Calculated properties

At the r2SCAN meta-GGA level, tetragonal ZnCo (space group No. 123) shows a field gradient Vzz (Co) of -4.05 ×10²¹ V/m², a field gradient's asymmetry (Co) of 0.00, a quadrupole coupling size (Co) of 41.1 MHz, a highest NQR line (Co) of 8.82 MHz, a field gradient Vzz (Zn) of -4.24 ×10²¹ V/m² and a field gradient's asymmetry (Zn) of 0.00.
At the r2SCAN meta-GGA level, monoclinic Au₂Pd₈Fe (space group No. 12) shows a field gradient Vzz (Fe) of 0.98 ×10²¹ V/m² and a field gradient's asymmetry (Fe) of 0.85.
According to r2SCAN meta-GGA, orthorhombic SnIn₂Ir₂RhY₃ (space group No. 38) has a field gradient Vzz (Rh) of 6.00 ×10²¹ V/m², a field gradient's asymmetry (Rh) of 0.17, a field gradient Vzz (In) of -2.63 ×10²¹ V/m², a field gradient's asymmetry (In) of 0.24, a quadrupole coupling size (In) of 49.1 MHz and a highest NQR line (In) of 8.14 MHz.
According to r2SCAN meta-GGA, tetragonal CuRh₅Fe₂ (space group No. 139) has a field gradient Vzz (Fe) of 2.79 ×10²¹ V/m², a field gradient's asymmetry (Fe) of 0.00, a field gradient Vzz (Cu) of 0.11 ×10²¹ V/m², a field gradient's asymmetry (Cu) of 0.00, a quadrupole coupling size (Cu) of 0.603 MHz and a highest NQR line (Cu) of 0.301 MHz.
At the r2SCAN meta-GGA level, C15 Fe₂Hf shows a field gradient Vzz (Hf) of 0.00 ×10²¹ V/m², a field gradient Vzz (Fe) of -5.21 ×10²¹ V/m² and a field gradient's asymmetry (Fe) of 0.00.
According to r2SCAN meta-GGA, trigonal IrZnTeO₆ (space group No. 163) has a field gradient Vzz (Zn) of 0.92 ×10²¹ V/m², a field gradient's asymmetry (Zn) of 0.14, a quadrupole coupling size (Zn) of 2.72 MHz, a highest NQR line (Zn) of 0.813 MHz, a field gradient Vzz (Te) of 7.33 ×10²¹ V/m² and a field gradient's asymmetry (Te) of 0.45.
At the r2SCAN meta-GGA level, Ca3PdSn5 (space group P-62m) shows a field gradient Vzz (Ca) of -0.42 ×10²¹ V/m², a field gradient's asymmetry (Ca) of 0.58, a quadrupole coupling size (Ca) of 0.412 MHz, a highest NQR line (Ca) of 0.085 MHz, a field gradient Vzz (Pd) of -0.63 ×10²¹ V/m² and a field gradient's asymmetry (Pd) of 0.00.
According to r2SCAN meta-GGA, tetragonal SnRh₂LaAs (space group No. 129) has a field gradient Vzz (As) of -7.68 ×10²¹ V/m², a field gradient's asymmetry (As) of 0.00, a quadrupole coupling size (As) of 57.7 MHz and a highest NQR line (As) of 28.9 MHz.
According to r²SCAN+rVV10, FrRb2Au3Sb2 (space group R-3m) has a field gradient Vzz (Fr) of -10.4 ×10²¹ V/m², a field gradient's asymmetry (Fr) of 0.00, a field gradient Vzz (Rb) of 3.08 ×10²¹ V/m², a field gradient's asymmetry (Rb) of 0.00, a quadrupole coupling size (Rb) of 9.95 MHz and a highest NQR line (Rb) of 4.97 MHz.
At the r²SCAN+U level, monoclinic Am₂MnCuO₆ (space group No. 14) shows a field gradient Vzz (Cu) of 13.0 ×10²¹ V/m², a field gradient's asymmetry (Cu) of 0.83, a quadrupole coupling size (Cu) of 69.2 MHz, a highest NQR line (Cu) of 38.4 MHz, a field gradient Vzz (Mn) of -1.57 ×10²¹ V/m² and a field gradient's asymmetry (Mn) of 0.46.
According to r²SCAN+rVV10, Rb2B2Se7 (space group C2/c) has a field gradient Vzz (Rb) of 1.71 ×10²¹ V/m², a field gradient's asymmetry (Rb) of 0.50, a quadrupole coupling size (Rb) of 5.52 MHz, a highest NQR line (Rb) of 2.87 MHz, a field gradient Vzz (B) of 0.24 ×10²¹ V/m² and a field gradient's asymmetry (B) of 0.83.
According to r2SCAN meta-GGA, orthorhombic InPd₂Sr₂ (space group No. 43) has a field gradient Vzz (Sr) of -5.35 ×10²¹ V/m², a field gradient's asymmetry (Sr) of 0.70, a quadrupole coupling size (Sr) of 39.5 MHz, a highest NQR line (Sr) of 6.31 MHz, a field gradient Vzz (Pd) of -9.13 ×10²¹ V/m² and a field gradient's asymmetry (Pd) of 0.69.
According to r²SCAN+rVV10, tetragonal ZrTl₂I₅Cl (space group No. 107) has a field gradient Vzz (Cl) of 3.02 ×10²¹ V/m², a field gradient's asymmetry (Cl) of 0.00, a quadrupole coupling size (Cl) of 5.97 MHz and a highest NQR line (Cl) of 2.99 MHz.
According to r²SCAN+U+rVV10, monoclinic Mo₂OCl₈ (space group No. 12) has a field gradient Vzz (Mo) of 11.9 ×10²¹ V/m², a field gradient's asymmetry (Mo) of 0.43, a quadrupole coupling size (Mo) of 6.34 MHz, a highest NQR line (Mo) of 1.84 MHz, a field gradient Vzz (O) of 2.94 ×10²¹ V/m² and a field gradient's asymmetry (O) of 0.09.
At the r2SCAN meta-GGA level, Cu3Au-type CdPt₃ shows a field gradient Vzz (Cd) of 0.00 ×10²¹ V/m².
At the r2SCAN meta-GGA level, orthorhombic Ga₄CuIrY₂ (space group No. 38) shows a field gradient Vzz (Cu) of 2.85 ×10²¹ V/m², a field gradient's asymmetry (Cu) of 0.28, a quadrupole coupling size (Cu) of 15.2 MHz and a highest NQR line (Cu) of 7.69 MHz.
According to r2SCAN meta-GGA, trigonal Sn₃Cu₈Mg (space group No. 156) has a field gradient Vzz (Mg) of -0.35 ×10²¹ V/m², a field gradient's asymmetry (Mg) of 0.00, a quadrupole coupling size (Mg) of 1.71 MHz and a highest NQR line (Mg) of 0.512 MHz.
At the r2SCAN meta-GGA level, orthorhombic ReDy₃O₇ (space group No. 20) shows a field gradient Vzz (Re) of -14.9 ×10²¹ V/m², a field gradient's asymmetry (Re) of 0.88, a quadrupole coupling size (Re) of 697 MHz and a highest NQR line (Re) of 188 MHz.
At the r²SCAN+rVV10 level, triclinic C₁₄H₁₈Cl₂CrN₂ (space group No. 2) shows a field gradient Vzz (N) of -5.84 ×10²¹ V/m², a field gradient's asymmetry (N) of 0.12, a quadrupole coupling size (N) of 2.89 MHz, a highest NQR line (N) of 2.25 MHz, a field gradient Vzz (Cr) of 5.45 ×10²¹ V/m² and a field gradient's asymmetry (Cr) of 0.39.
At the r²SCAN+U level, monoclinic CrAg₂CaF₈ (space group No. 10) shows a field gradient Vzz (Ag) of -9.10 ×10²¹ V/m², a field gradient's asymmetry (Ag) of 0.40, a field gradient Vzz (Ca) of 4.69 ×10²¹ V/m², a field gradient's asymmetry (Ca) of 0.09, a quadrupole coupling size (Ca) of 4.62 MHz and a highest NQR line (Ca) of 0.990 MHz.
According to r2SCAN meta-GGA, BaCoZn2Ga (space group P4/mmm) has a field gradient Vzz (Ga) of -16.8 ×10²¹ V/m², a field gradient's asymmetry (Ga) of 0.00, a quadrupole coupling size (Ga) of 69.6 MHz and a highest NQR line (Ga) of 34.8 MHz.
At the r2SCAN meta-GGA level, rhombohedral ZnRh₃Ni₃ (space group No. 148) shows a field gradient Vzz (Ni) of 2.25 ×10²¹ V/m², a field gradient's asymmetry (Ni) of 0.12, a quadrupole coupling size (Ni) of 8.80 MHz, a highest NQR line (Ni) of 4.41 MHz, a field gradient Vzz (Rh) of 1.66 ×10²¹ V/m² and a field gradient's asymmetry (Rh) of 0.28.
At the r2SCAN meta-GGA level, LaGaSi (space group I41md) shows a field gradient Vzz (La) of -1.75 ×10²¹ V/m², a field gradient's asymmetry (La) of 0.89, a quadrupole coupling size (La) of 8.73 MHz, a highest NQR line (La) of 1.71 MHz, a field gradient Vzz (Ga) of -3.30 ×10²¹ V/m² and a field gradient's asymmetry (Ga) of 0.69.
According to r2SCAN meta-GGA, tetragonal Ir₅TaSc₂B₂ (space group No. 127) has a field gradient Vzz (Sc) of 0.90 ×10²¹ V/m², a field gradient's asymmetry (Sc) of 0.04, a quadrupole coupling size (Sc) of 4.79 MHz, a highest NQR line (Sc) of 1.03 MHz, a field gradient Vzz (Ta) of -5.63 ×10²¹ V/m² and a field gradient's asymmetry (Ta) of 0.00.